Computed values

[PET-MAD-S 1.6 (machine-learned potential)] CdSb2 (P-3m1): volume = 28.0 A^3/atom
[r²SCAN] Al2 Ca1 Mg2 N4 (Cm, No. 8): volume = 11.9 A^3/atom